With DFT (r2SCAN), we obtain for orthorhombic tantalum beryllium boride TaBeB (#62) a heat of formation of -0.55 eV per atom.

Calculations on rhombohedral ordered Hf<sub>0.5</sub>Zr<sub>0.5</sub>N (#166) (compare: structure) with DFT (LDA) yield a volume in the local-density approximation of 11.37 Å³ per atom and a LDA-calculated formation enthalpy ΔH<sub>f</sub> at 0 K of -2.132 eV per atom.